Calculated properties

Co2FeGeO6 [R3, #146] | r2SCAN+U | mean Bader charge (Co) 1.47 e | mean Bader charge (Fe) 1.93 e | mean Bader charge (Ge) 2.52 e | mean Bader charge (O) -1.23 e
LaIr5 [P6/mmm] | r²SCAN | mean Bader charge (La) 1.69 e | mean Bader charge (Ir) -0.34 e
Ba2CuAuN [P4/mmm, #123] | r2SCAN+rVV10 | mean Bader charge (Ba) 1.25 e | mean Bader charge (Cu) 0.19 e | mean Bader charge (Au) -1.13 e | mean Bader charge (N) -1.55 e
Mg30MnCrO32 [P4/mmm, #123] | r2SCAN+U | mean Bader charge (Mg) 1.74 e | mean Bader charge (Mn) 1.46 e | mean Bader charge (Cr) 1.41 e | mean Bader charge (O) -1.72 e